DFT results

When Pm2NpN4 (space group Pbam) is calculated with r²SCAN, the electron m* (∥ c) is 0.87 m0, the electron effective mass along the a axis is 0.91 m0 and the electron mass parallel to the b-axis is 7.8 m0.
When Pr5Si3N9 (space group Cmce) is calculated with r²SCAN, the average volume of praseodymium atoms by Bader partitioning is 17.8 Å³, the average volume of silicon atoms by Bader partitioning is 3.2 Å³ and the average volume of nitrogen atoms by Bader partitioning is 15.7 Å³.
When ScPtSi2 (space group Cmcm) is calculated with r²SCAN (remark: metallic, and in good metals electrons carry most of the heat), the Pugh's ratio B/G is 2.60, the P-wave velocity V_P is 5.43 km/s, the v_t is 2.74 km/s, the average speed of sound is 3.07 km/s, the Debye temp. is 358 K and the minimum lattice thermal conductivity is 0.93 W m-1 K-1.
We ran r2SCAN+rVV10 on Fe(SCN)2 (space group C2/m) and found that its d_NN(C–N) is 1.17 Å, its d_NN(C–S) is 1.64 Å and its d_NN(Fe–N) is 1.99 Å.
When LaPtIn4 (space group Cmcm) is calculated with r²SCAN, the DOS at the Fermi level (SOC included) is 0.32 per eV per atom.
When BaPb2GeCl8 (space group P2/m) is calculated with r2SCAN+rVV10 shifted to the HSE06 gap, the refractive index in the long-wavelength limit is 2.05, the ε_∞ is 4.20, the n at 589 nm is 2.12, the birefringence in the long-wavelength limit is 0.047, the birefringence Δn at 589 nm is 0.050 and the Abbe number (ν_d) is 21.
We ran r2SCAN+rVV10 on CdZn2Se3 (space group Cc) and found that its Pugh's ratio B/G is 2.68, its P-wave velocity V_P is 4.14 km/s, its v_t is 2.07 km/s, its average speed of sound is 2.32 km/s, its Debye temp. is 238 K and its minimum lattice thermal conductivity is 0.55 W m-1 K-1.
When AgCo5Se8 (space group Cm) is calculated with r²SCAN, the magnetic moment is 0.0 μB per atom.
We ran r2SCAN shifted to the HSE06 gap on KNaThF6 (space group P-3) and found that its threshold energy for direct absorption of 1 per micrometer is 9.49 eV, its calculated offset of the absorption onset above the band gap is 0.18 eV, its threshold energy for direct absorption of 10 per micrometer is 9.62 eV, its linear absorption coefficient (direct transitions, 589 nm) is 0.00 per μm and its ideal solar cell efficiency η (thickness L = 0.5 μm, direct absorption) is 0.0 %.
We ran r²SCAN on Tl3MnSc3S8 (space group R-3m) and found that its Tl-6s N(E_F) per eV per Tl atom is 0.006, its Tl-6p N(E_F) per eV per Tl atom is 0.008, its Mn-3d N(E_F) per eV per Mn atom is 0.095, its Sc-3d N(E_F) per eV per Sc atom is 0.006 and its S-3p N(E_F) per eV per S atom is 0.026.
When ScWMn4 (space group F-43m) is calculated with r²SCAN, the σ_abs/V for a small spherical nanoparticle in water at λ = 400–700 nm is 12 μm²/μm³ and the σ_abs/V for a small spherical nanoparticle in water at λ = 700–1350 nm is 4.0 μm²/μm³.
We ran r²SCAN on Y2Pt4ZnSi3 (space group P-4m2) and found that its ε_2^inter(0.5 eV) is 66, its ε_2^inter(0.75 eV) is 40, its ε_2^inter(1 eV) is 26, its ε_2^inter(1.25 eV) is 18, its ε_2^inter(1.5 eV) is 15 and its ε_2^inter(2 eV) is 11.
We ran r²SCAN on Ca3Co2Ga7 (space group Cmmm) and found that its d_NN(Co–Ga) is 2.28 Å and its d_NN(Ca–Ga) is 3.05 Å.
We ran r²SCAN on Sr5Pd2Au2 (space group Cmce) and found that its C11 is 63.5 GPa, its C12 is 24.0 GPa, its C13 is 24.5 GPa, its C22 is 54.0 GPa, its C23 is 28.0 GPa and its C33 is 53.4 GPa.
When TiTaMnFe (space group P4mm) is calculated with r²SCAN, the DOS at the Fermi level (SOC included) is 0.28 per eV per atom and the E_coh with spin-orbit coupling is 5.15 eV per atom.
When Sr2Pd2Pt2P3 (space group I-4m2) is calculated with r²SCAN, the ε′(633 nm) is 2.5 and the absorptive part ε_2 of the complex permittivity for 633 nm light is 17.